Simulation summary

compound, space group, case, functional, remark, result
InGaTe2, P2/m, -, TPSS, doubtful: it includes the strain energy of another functional's geometry, formation energy per atom -0.24 eV atom⁻¹
TiP2S6, Fdd2, "V(Ti)^× center, simulation box of 36 atoms", HSEsol, -, calculated largest gap near E_F 1.802 eV; calculated ε(lowest unoccupied) − ε(highest occupied) 1.802 eV
Sn2S3Se, Cm, "sheet, 1 layer", r2SCAN+D3(BJ), doubtful, CBM depth below vacuum 5.13 eV
SnSi4C3Ge2 (11-20), P3m1, d_slab = 3.5 Å, PET-OMAD-S (machine-learned potential), -, γ_surf 0.72 J/m^2
PdNi3Ge2Si2, Pm, -, PBE, -, B_0 143 GPa
HfPtS4, P2/m, -, PBE+D3(BJ), -, lowest zone-center optical phonon frequency (negative if imaginary) -83.94 1/cm
MgZnBr4, P2/m, "sheet, 2 layers", PBE+D4, -, calculated energy gap 3.42 eV
KNaBi8O12I2, Immm, -, r2SCAN, -, formation energy per atom -1.17 eV atom⁻¹
HfWN2, P-6m2, "(11-20) surface, 7.4 Å film", PBE, -, electron work function 4.03 eV
Bi2O2Se, I4/mmm, "(101) surface, 11.1 Å film", PBEsol, -, γ_surf 0.50 J/m^2
AlGa2Se2S, -, sheet, LDA, -, mixing enthalpy ΔH_mix with respect to Ga3Se2S and Al3Se2S in the same 2D structure -2.614 meV per atom
HfFe2, Fd-3m, "Ta(Hf) center, sublattice concentration 1/8", PBE, -, mean density of states in a window of roughly ±0.4 eV centred on E_F 0.898 states/eV per atom; near-E_F spin polarization -12.81 %; total magnetic moment per cell 24.76 Bohr magnetons; maximum local spin moment 1.774 Bohr magnetons
BiSb3Se6, R3m, -, vdW-DF-C09, doubtful: it includes the strain energy of another functional's geometry, formation energy per atom -0.32 eV atom⁻¹
alpha-MoB2, P6/mmm, "(11-20) surface, 4.5 Å film", r2SCAN, -, average distance from each atom to its closest neighbor 1.939 Å; extent of the slab's atomic coordinates along the surface normal 3.091 Å; minimum interatomic distance 1.721 Å
TlGaSSe, P3m1, "isolated sheet, 2L", PBEsol+D3, doubtful: the gap is so narrow that the bands may be crossed or inverted, calculated energy gap 0.03 eV
MgZn4O5 (110), I4/mmm, d_slab = 6.4 Å, MACE-MPA-0+D3(BJ) (machine-learned potential), -, γ_surf 1.11 J/m^2